compound; space group; theory; remark; energy of mixing ΔE_mix (reference states: Li₃TaSSe₃ and Na₃TaSSe₃, both in space group R3m) [meV atom⁻¹]
NaLi₂TaSSe₃; No. 8; HSE06 hybrid DFT; doubtful: it includes the strain energy of another functional's geometry; -3.816
Na₂LiTaSSe₃; No. 8; sX-LDA; doubtful: it includes the strain energy of another functional's geometry; -3.051